Simulation summary

InBSb2 in P-4m2, tetragonal was studied in PBE (remark: doubtful), where its electronic density of states near the Fermi level (within about 0.2 eV) equals 0.140 states/eV per atom.

Ni2InSb in Immm, orthorhombic (pressurized to 8 GPa) was studied in PET-OMat-S (machine-learned potential), where its lowest optical phonon frequency at Γ (imaginary shown as negative) equals 92.29 cm^-1.